| Formula | Space group | Case | Method | Remark | Result |
|---|---|---|---|---|---|
| SnBiSbTe4 | - | sheet | HSE | doubtful | ionization potential 5.2 eV |
| ordered In0.8Al0.2Sb | No. 8 | Pb_In (site 1 of 4), substitution level 1/12 | r²SCAN | doubtful | substitutional energy 1.0 eV |